GaCo2Cr (space group P4/mmm), neutral hydrogen in an interstitial position, 32-atom cell, chemical potentials of the pure elements
functional: PBEsol
formation enthalpy: -0.2 eV

IrRuLaP2 (space group P4/nmm), neutral hydrogen in an interstitial position, 30-atom cell, chemical potentials of the pure elements
functional: MS-PBEl
remark: doubtful: it includes the strain energy of another functional's geometry
formation enthalpy: 0.6 eV

Zn3CuHf4 (space group P4/mmm), neutral antisite hafnium on the copper sublattice, 32-atom cell, chemical potentials of the pure elements
functional: PBEsol
formation enthalpy: 1.0 eV

In3Sc4YN8 (space group C2/m), neutral nitrogen monovacancy (next to 2 In, 2 Sc and 2 Y), 32-atom cell, chemical potentials of the pure elements
functional: LDA
remark: doubtful: it includes the strain energy of another functional's geometry
formation enthalpy: 2.8 eV

AlCu2Ta (space group P4mm), neutral antisite aluminum on the tantalum sublattice, 32-atom cell, chemical potentials of the pure elements
functional: LDA
remark: doubtful: it includes the strain energy of another functional's geometry
formation enthalpy: 0.1 eV

AlGaIn6N8 (space group Pm), neutral nitrogen interstitial, 32-atom cell, chemical potentials of the pure elements
functional: PBEsol
formation enthalpy: 2.5 eV

SnBa2Te3 (space group P-3m1), neutral tellurium monovacancy (next to 6 Ba), 24-atom cell, chemical potentials of the pure elements
functional: PBEsol
formation enthalpy: 3.9 eV

La6Ge2AsTe3 (space group P-1), neutral La vacancy (next to 2 As, 1 Ge and 3 Te), 36-atom cell, from the pure elements
functional: PBEsol
formation enthalpy: 4.3 eV

Pd2Ta3 (space group I4/mmm), neutral palladium monovacancy, 25-atom cell, Pd-rich growth conditions
functional: HSE06
remark: doubtful: it includes the strain energy of another functional's geometry
formation enthalpy: 2.6 eV

Pd5Nb4 (space group I4/mmm), neutral antisite palladium on the niobium sublattice, 27-atom cell, Pd-rich growth conditions
functional: PET-MAD-S 1.6 (machine-learned potential)
formation enthalpy: -1.1 eV

Sn2Ge5Si9 (space group P1), neutral Si vacancy (site 4 of 9), 32-atom cell, from the pure elements
functional: TPSS
remark: doubtful: it includes the strain energy of another functional's geometry
formation enthalpy: 1.2 eV

TiZr3Te8 (space group C2/m), neutral fluorine in an interstitial position, 24-atom cell, chemical potentials of the pure elements
functional: r2SCAN+D3(BJ)
formation enthalpy: -2.1 eV

Zn13Al2 (space group R-3m), neutral H interstitial, 30-atom cell, Al-rich
functional: r2SCAN
formation enthalpy: 1.6 eV

Bi2Pd (space group Fm-3m), neutral Pd vacancy, 24-atom cell, Pd-rich
functional: PBEsol
formation enthalpy: 1.2 eV

SnGe6Si9 (space group Pm), neutral Sn-on-Si antisite (site 2 of 9), 32-atom cell, from the pure elements
functional: r2SCAN
formation enthalpy: 0.5 eV

MoNb2Zr3N6 (space group P-6m2), neutral nitrogen monovacancy (site 2 of 3), 48-atom cell, chemical potentials of the pure elements
functional: MACE-MPA-0 (machine-learned potential)
formation enthalpy: 2.1 eV

SnAg2AsSe4 (space group P1), neutral silver monovacancy (site 1 of 2), 32-atom cell, chemical potentials of the pure elements
functional: N12
remark: doubtful: it includes the strain energy of another functional's geometry
formation enthalpy: 0.1 eV

Hg2RbF5 (space group Immm), neutral mercury monovacancy, 32-atom cell, chemical potentials of the pure elements
functional: PBEsol
formation enthalpy: 4.0 eV

La3SbO7 (space group Cmcm), neutral oxygen interstitial, 44-atom cell, chemical potentials of the pure elements
functional: HSE06
formation enthalpy: 1.1 eV

SnGe3Si10 (space group R3m), neutral antisite tin on the silicon sublattice (site 9 of 10), 42-atom cell, chemical potentials of the pure elements
functional: HSE06
remark: doubtful: it includes the strain energy of another functional's geometry
formation enthalpy: 0.3 eV

TlCs2Cl5 (space group I4mm), neutral cesium monovacancy, 32-atom cell, chemical potentials of the pure elements
functional: LDA
remark: doubtful: it includes the strain energy of another functional's geometry
formation enthalpy: 5.7 eV

AuPd (space group Pmma), neutral gold monovacancy, 32-atom cell, Au-rich growth conditions
functional: PET-OMAD-S (machine-learned potential)
formation enthalpy: 1.6 eV

Sc2Mn3Al (space group R-3m), neutral Mn-on-Al antisite, 24-atom cell, from the pure elements
functional: PET-OMat-S (machine-learned potential)
formation enthalpy: 0.5 eV

Al4Ga3P6As (space group R3m), neutral antisite aluminum on the gallium sublattice (next to 1 As and 3 P), 42-atom cell, chemical potentials of the pure elements
functional: r2SCAN
formation enthalpy: -0.4 eV